r2SCAN run on Rh₃SnSr₃ in Cmcm finished: mean atoms-in-molecules (AIM) charge on Sr = 1.28 e, mean atoms-in-molecules (AIM) charge on Rh = -1.21 e, mean atoms-in-molecules (AIM) charge on Sn = -0.21 e
r2SCAN run on CaPd4ZnSn2 in R-3m finished: mean atoms-in-molecules (AIM) charge on Ca = 1.41 e, mean atoms-in-molecules (AIM) charge on Pd = -0.67 e, mean atoms-in-molecules (AIM) charge on Zn = 0.53 e, mean atoms-in-molecules (AIM) charge on Sn = 0.38 e
r2SCAN run on PdCuIn4 in I422 finished: mean atoms-in-molecules (AIM) charge on Pd = -0.78 e, mean atoms-in-molecules (AIM) charge on Cu = -0.26 e, mean atoms-in-molecules (AIM) charge on In = 0.26 e
r2SCAN run on BaF₆GaRb in P3̄1c finished: mean atoms-in-molecules (AIM) charge on Rb = 0.91 e, mean atoms-in-molecules (AIM) charge on Ba = 1.76 e, mean atoms-in-molecules (AIM) charge on Ga = 2.19 e, mean atoms-in-molecules (AIM) charge on F = -0.81 e
r2SCAN run on Ti2AuSn in P4/mmm finished: mean atoms-in-molecules (AIM) charge on Ti = 1.13 e, mean atoms-in-molecules (AIM) charge on Au = -1.70 e, mean atoms-in-molecules (AIM) charge on Sn = -0.56 e
r2SCAN run on Au₂P₇ in C2/m finished: mean atoms-in-molecules (AIM) charge on Au = -0.11 e, mean atoms-in-molecules (AIM) charge on P = 0.03 e
r2SCAN run on Ag₃AsF₁₂ in P1̄ finished: mean atoms-in-molecules (AIM) charge on Ag = 1.41 e, mean atoms-in-molecules (AIM) charge on As = 3.26 e, mean atoms-in-molecules (AIM) charge on F = -0.63 e
r²SCAN+rVV10 run on Ce₂CuFrSe₄ in Cmcm finished: mean atoms-in-molecules (AIM) charge on Fr = 0.78 e, mean atoms-in-molecules (AIM) charge on Ce = 1.79 e, mean atoms-in-molecules (AIM) charge on Cu = 0.36 e, mean atoms-in-molecules (AIM) charge on Se = -1.18 e
r2SCAN run on Ni₃Pt₄Zn in I4/mmm finished: mean atoms-in-molecules (AIM) charge on Ni = 0.42 e, mean atoms-in-molecules (AIM) charge on Pt = -0.49 e, mean atoms-in-molecules (AIM) charge on Zn = 0.69 e
r²SCAN+rVV10 run on B₂Se₆Sr in Cmc2₁ finished: mean atoms-in-molecules (AIM) charge on Sr = 1.56 e, mean atoms-in-molecules (AIM) charge on B = 0.88 e, mean atoms-in-molecules (AIM) charge on Se = -0.55 e
r2SCAN run on BaH₆N₃Rb in C2/c finished: mean atoms-in-molecules (AIM) charge on Rb = 0.83 e, mean atoms-in-molecules (AIM) charge on Ba = 1.57 e, mean atoms-in-molecules (AIM) charge on N = -1.37 e, mean atoms-in-molecules (AIM) charge on H = 0.28 e
r2SCAN run on FeNiB in Pnma finished: mean atoms-in-molecules (AIM) charge on Fe = 0.65 e, mean atoms-in-molecules (AIM) charge on Ni = -0.15 e, mean atoms-in-molecules (AIM) charge on B = -0.50 e